Crystal & Space group & Case & Theory & Bader charge of the I atom in charge state +1 [e] & Bader charge of the I atom in charge state 0 [e] \\
\hline
monoclinic As2Se3 & P21/c & I on Se's site, on the 4e site with 2 As neighbours at a mean 2.43 Å & r2SCAN+rVV10 & -0.15 & -0.23 \\